Simulation summary

We ran RPBE on silica (SiO2) (P3121) (α-quartz structure, in uniaxial strain normal to (10-10), lateral lattice held) (remark: not checked against measurements; the crystal gives way abruptly) and found that its σ_ideal (uniaxial strain, first true-stress peak) is 43.4 GPa and its engineering tensile strain at peak stress is 30.8 %. When a Zn atom (bonded to 4 O at 1.91 to 2.18 Å) in reduced-density amorphous InGaZnO4 (ρ = 5.24 g cm⁻³) (defect-free, quenched sample 3) is calculated with HSE06 on r²SCAN geometries (remark: such values missed their lab check; a learned potential made the glass), the ⁶⁷Zn NQCC (C_Q) is 27.8 MHz. When a 3-atom Pt cluster on bare monoclinic HfO2(-111) (lowest form found, unreacted with the surface) is calculated with rev-vdW-DF2 (remark: the same calculation in r2SCAN+rVV10 missed its lab check), the E/atom above the bulk metal is 1.79 eV. We ran transition-state theory on r²SCAN+rVV10 on the reaction Cl* + GeH4 → H* + GeH3Cl on Cl-passivated Si(100)-2×1 with each dimer atom bonded to one Cl (1.18 nm² cell, gas at 10 Pa) (remark: this method missed its lab check on sticking probabilities) and found that its activation energy of the reaction from the adsorbed state, from the local Arrhenius slope at 250 °C is 1.64 eV, its log10 of the first-order pre-exponential factor for reaction of the adsorbed species in s⁻¹ at 250 °C is 10.9, its log10[k(250 °C)/s⁻¹] for the adsorbed precursor state reacting is -4.8, its decadic logarithm of the reverse reaction rate constant, k in s⁻¹, at 250 °C is 1.1 and its log10 of the reaction probability per impingement at T = 250 °C is -17.8.